Calculated properties

According to MACE-MPA-0 (machine-learned potential), aluminum indium gallium arsenide (Al2InGa3As6) in Cm, monoclinic has an energy of mixing ΔE_mix (reference states: InGaAs2 and AlGaAs2, both in space group Cm) of 5.780 meV/atom.